r2SCAN+rVV10 gives orthorhombic Cu₃TaTe₂Se₂ (#35) (calculated at 600 K) an a-axis κph within one 100 nm crystallite of 1.6 W m-1 K-1, a b-axis lattice thermal conductivity of a single 100 nm grain of 1.4 W m-1 K-1 and a lattice thermal conductivity κL of an individual 100 nm crystallite along the c axis of 1.4 W m-1 K-1.